Calculated properties

chalcopyrite cadmium silicon arsenide by rev-vdW-DF2 => a 5.933 Å, lattice parameter c 11.013 Å [lab value: a = 5.884, c = 10.882 Å (chalcopyrite, 298 K)]
LaRu4Sb12 [Im-3, No. 204] by vdW-DF-cx => a 9.291 Å [lab value: a = 9.278 Å (filled skutterudite)]
Heusler Mn2VAl by AM05 => a 5.737 Å [lab value: a = 5.897 Å (L2_1 Heusler, polycrystal, 298 K, annealed, X-ray diffraction)]
perovskite potassium copper fluoride [I4/mcm, No. 140] by LAK => a 5.831 Å, lattice parameter c 7.873 Å [lab value: a = 5.855, c = 7.846 Å (tetragonal perovskite, 295 K)]